Q: What does HSE06+SOC give for the interface of InP0.6875As0.3125 with Ga0.125In0.875P, pseudomorphic on InP(110)?
A: The conduction band offset ΔEc (positive if lower in the first layer) is 0.065 eV, the valence band offset ΔEv (positive if lower in the second layer) is 0.205 eV, the computed Eg(first layer) is 1.043 eV and the computed Eg(second layer) is 1.314 eV.